First-principles data

formula  method  remark  bond dissociation energy at 0 K [eV]
the gas-phase dissociation ZrH2 → ZrH + H  B2GP-PLYP-D3(BJ)//ωB97X-D3(BJ)  not checked against measurements; a ground state's spin is unsure  2.99
the gas-phase dissociation CHFBr2 → CFBr2 + H  PBE0-D3(BJ)//ωB97X-D3(BJ)  not checked against measurements  3.92